DFT results

orthorhombic ordered Ge0.375Si0.625 (Amm2), (100) in-plane biaxial strain of -1% by SevenNet-0 (machine-learned potential) => lowest q = 0 optical phonon frequency ν_opt (minus sign if imaginary) 95.32 cm-1
tetragonal Au2InPd (P4/mmm), (001) in-plane biaxial strain of -1% by PBEsol => lowest q = 0 optical phonon frequency ν_opt (minus sign if imaginary) 73.49 cm-1
NiPtCuAl (F-43m) by PET-OMat-S (machine-learned potential) => lowest q = 0 optical phonon frequency ν_opt (minus sign if imaginary) 128.9 cm-1
monoclinic InSe (C2/m) by optB88-vdW => lowest q = 0 optical phonon frequency ν_opt (minus sign if imaginary) 53.86 cm-1
cubic SnTi3 (Pm-3m) by SevenNet-l3i5 (machine-learned potential) => lowest q = 0 optical phonon frequency ν_opt (minus sign if imaginary) 99.84 cm-1
tetragonal PdTi2Zn (P4/mmm), (001) in-plane biaxial strain of -3% by PET-OMAD-S (machine-learned potential) => lowest q = 0 optical phonon frequency ν_opt (minus sign if imaginary) 121.9 cm-1
MgPd2In (Fm-3m) by PBE => lowest q = 0 optical phonon frequency ν_opt (minus sign if imaginary) 100.7 cm-1
Sn3CSi (R3m) by PET-MAD-S 1.6 (machine-learned potential) => lowest q = 0 optical phonon frequency ν_opt (minus sign if imaginary) 21.81 cm-1
L12-ordered Au3Cu, (001) in-plane biaxial strain of +0.5% by PET-OMat-S (machine-learned potential) => lowest q = 0 optical phonon frequency ν_opt (minus sign if imaginary) 74.54 cm-1
trigonal BaSi2 (P-3m1) by PW91 => lowest q = 0 optical phonon frequency ν_opt (minus sign if imaginary) 138.1 cm-1
orthorhombic ordered Sn0.25Ge0.25Si0.5O2 (Cmm2) by rigid-ion Morse (force field) => lowest q = 0 optical phonon frequency ν_opt (minus sign if imaginary) -47.56 cm-1
cubic barium zirconium oxide by PBE => lowest q = 0 optical phonon frequency ν_opt (minus sign if imaginary) 84.70 cm-1, orientationally averaged electronic relative permittivity εr,∞ 4.869, mean long-wavelength refractive index 2.207, Δn (ne − no) 0.000; vs experiment: electronic permittivity 4
InGaPAs (P-4m2), +1.5% biaxial strain in the (001) plane, other dimensions held by PBEsol => lowest q = 0 optical phonon frequency ν_opt (minus sign if imaginary) 51.00 cm-1
wurtzite zinc monoselenide, (0001) in-plane biaxial strain of +1.5% by PBEsol => lowest q = 0 optical phonon frequency ν_opt (minus sign if imaginary) 50.54 cm-1
trigonal hafnium(IV) selenide (P-3m1), lattice parameters set to HfS2 values by r²SCAN+rVV10 => lowest q = 0 optical phonon frequency ν_opt (minus sign if imaginary) 117.2 cm-1
fluorite-type mercury difluoride by PET-OMAD-S (machine-learned potential) => lowest q = 0 optical phonon frequency ν_opt (minus sign if imaginary) 181.6 cm-1
Fe6PtNi5 (P4/mmm) by PET-OMat-S (machine-learned potential) => lowest q = 0 optical phonon frequency ν_opt (minus sign if imaginary) 50.04 cm-1
ZnAl6SnN8 (Pm) by SevenNet-l3i5 (machine-learned potential) => lowest q = 0 optical phonon frequency ν_opt (minus sign if imaginary) 146.0 cm-1
C11b niobium disilicide (I4/mmm) by r2SCAN => lowest q = 0 optical phonon frequency ν_opt (minus sign if imaginary) 257.3 cm-1
chalcopyrite CuGaSe2 (I-42d), -0.8% biaxial strain in the (001) plane by LDA => lowest q = 0 optical phonon frequency ν_opt (minus sign if imaginary) 67.91 cm-1
cubic ordered Mg0.75Cd0.25 (Pm-3m), ε_[001] = +1.6%, uniaxial by PBEsol => lowest q = 0 optical phonon frequency ν_opt (minus sign if imaginary) 116.7 cm-1
CsRbYTlCl6 (F-43m) by rev-vdW-DF2 => lowest q = 0 optical phonon frequency ν_opt (minus sign if imaginary) -57.15 cm-1
trigonal S5TeZn6 (P3m1) by PBEsol => lowest q = 0 optical phonon frequency ν_opt (minus sign if imaginary) 26.64 cm-1
orthorhombic NbO4Si (Cmmm) by MACE-MPA-0 (machine-learned potential) => lowest q = 0 optical phonon frequency ν_opt (minus sign if imaginary) 148.0 cm-1